Simulation summary

Within DFT (r2SCAN), Sn migration by the interstitial mechanism in MoC [P-6m2] is found to have a net Bader charge of the Sn atom in the transition state of 0.60 e, a Sn magnetic moment at the saddle point of 0 μB, a defect relaxation volume in the saddle-point configuration of 26.8 Å^3, a closest Sn-C contact in the saddle-point configuration of 2.00 Å and a closest Sn-Mo contact in the saddle-point configuration of 2.39 Å.
The Sn_Ga-Zn_Ga associate in zincblende GaAs (charge 0, atom: Sn with 4 As at 2.58 to 2.61 Å, part of the defect) was studied in DFT (r2SCAN), where its Sn Bader charge q (ground state) equals 0.81 e.